Q: What does DFT (LDA) give for Ni3Au in No. 221 (remark: doubtful)?
A: The mean Fermi velocity is 1.887 10⁵ m/s.

Task: estimate the DFT-PBEsol result for rock-salt CdTe in Fm-3m (+0.5% biaxial strain in the (001) plane).
Answer: mean Fermi velocity 5.549 10⁵ m/s, energy relative to the unstrained cell 0.356 meV/atom and mean in-plane stress, positive in tension 0.549 GPa

Q: What does PBE+D3(BJ) give for Ga2SbBi in No. 99 (under an applied pressure of 6 GPa) (remark: doubtful)?
A: The mean Fermi velocity is 7.572 10⁵ m/s.

Q: What does DFT-PBE give for L12 TaRh3 in Pm-3m?
A: The mean Fermi velocity is 5.085 10⁵ m/s, the Drude plasma energy (mean over directions) is 5.436 eV and the resistivity times mean free path, ρλ (mean over directions) is 9.941 10⁻¹⁶ Ω m².

Q: What does DFT-r2SCAN give for β1-trinickel silicide (under an applied pressure of 2.5 GPa)?
A: The mean Fermi velocity is 1.736 10⁵ m/s.

Task: estimate the WC result for CoFe in No. 221 ([111] axis strained uniaxially by +3%) (remark: doubtful).
Answer: mean Fermi velocity 3.560 10⁵ m/s

Q: What does DFT-PBEsol give for ZnInAl in P4mm (remark: doubtful)?
A: The mean Fermi velocity is 9.817 10⁵ m/s.

Task: estimate the DFT-PBE result for L12 PdPt3 (under +1.2% shear between [110] and [001]) (remark: doubtful).
Answer: mean Fermi velocity 2.761 10⁵ m/s

Task: estimate the DFT-PBE result for HfZrN2 in No. 187 (remark: doubtful).
Answer: mean Fermi velocity 4.610 10⁵ m/s

Task: estimate the PBE+D4 result for InAlNSb in No. 156 (remark: doubtful).
Answer: mean Fermi velocity 4.415 10⁵ m/s

Task: estimate the r²SCAN+rVV10 result for cubic zirconium(III) nitride (remark: doubtful).
Answer: mean Fermi velocity 10.33 10⁵ m/s

Task: estimate the rSCAN result for simple cubic Bi in Pm-3m (remark: doubtful).
Answer: mean Fermi velocity 17.56 10⁵ m/s

Task: estimate the DFT-r2SCAN result for palladium ditelluride in No. 164 (under an applied pressure of 3 GPa) (remark: doubtful).
Answer: mean Fermi velocity 6.900 10⁵ m/s

Q: What does SCAN give for α′-Ag3In (under an applied pressure of 5 GPa)?
A: The mean Fermi velocity is 13.32 10⁵ m/s.

Q: What does PW91 give for hexagonal close-packed lanthanum metal (remark: doubtful)?
A: The mean Fermi velocity is 3.338 10⁵ m/s.

Q: What does DFT-PBE give for Ti2RuFe in No. 123?
A: The mean Fermi velocity is 3.528 10⁵ m/s.

Q: What does AM05 give for elemental antimony in No. 221?
A: The mean Fermi velocity is 16.21 10⁵ m/s, the shear modulus (Hill average) is 23.63 GPa, the Young's modulus (Hill average) is 63.07 GPa, the elastic constant C11 is 156.4 GPa, the elastic constant C12 is 16.97 GPa and the elastic constant C44 is 9.08 GPa.
When Sb (A7, R-3m) is measured, the shear modulus is 20.7 GPa. When Sb (R-3m) is measured, the Young's modulus is 77.911 GPa (wire).

Task: estimate the DFT-PBE result for TiNiAl2 in No. 139 ([001] axis strained uniaxially by +4.5%).
Answer: mean Fermi velocity 2.350 10⁵ m/s, spin polarisation near the Fermi level 12.83 % and largest spin moment on one atom 0.759 μB

Q: What does DFT (LDA) give for MgCdTe2 in No. 166?
A: The mean Fermi velocity is 4.270 10⁵ m/s.

Q: What does optB88-vdW give for CaHgSn2 in No. 123 (remark: doubtful)?
A: The mean Fermi velocity is 6.821 10⁵ m/s.

Task: estimate the PBE+SOC result for MgGePBi in No. 160.
Answer: mean Fermi velocity 6.817 10⁵ m/s

Q: What does DFT (LDA) give for AgNiAsCl in R3m?
A: The mean Fermi velocity is 3.132 10⁵ m/s.

Q: What does DFT-PBEsol give for NaCl-type argentous fluoride?
A: The mean Fermi velocity is 2.148 10⁵ m/s.

Task: estimate the DFT (LDA) result for NbN in Fm-3m.
Answer: mean Fermi velocity 9.233 10⁵ m/s

Q: What does DFT-PBEsol give for 1T-PtSSe?
A: The mean Fermi velocity is 4.060 10⁵ m/s.

Q: What does WC give for L11 NiCu (under biaxial strain of -1% in the (0001) plane)?
A: The mean Fermi velocity is 3.660 10⁵ m/s and the largest spin moment on one atom is 0.000 μB.

Q: What does DFT-PBE give for hcp cobalt metal in No. 194?
A: The mean Fermi velocity is 3.703 10⁵ m/s and the largest spin moment on one atom is 1.625 μB.
In experiments on it, the ordered moment is 1.72 μB (for Co, 0 K, neutron diffraction).

Task: estimate the DFT-r2SCAN result for palladium monoantimonide in No. 194 (starting from the wurtzite structure) (remark: doubtful).
Answer: mean Fermi velocity 6.736 10⁵ m/s

Task: estimate the DFT-PBEsol result for AuCu3-type LaBi3 (remark: doubtful).
Answer: mean Fermi velocity 8.180 10⁵ m/s

Task: estimate the PBE+D3(BJ) result for AuGaSSe in No. 8.
Answer: mean Fermi velocity 2.940 10⁵ m/s

Task: estimate the DFT-r2SCAN result for Y2RhZn in No. 123 (under biaxial strain of -3% in the (001) plane) (remark: doubtful).
Answer: mean Fermi velocity 3.968 10⁵ m/s

Task: estimate the DFT-PBEsol result for VMoN2 in No. 123 (under an applied pressure of 6 GPa) (remark: doubtful).
Answer: mean Fermi velocity 4.013 10⁵ m/s and largest spin moment on one atom 0.357 μB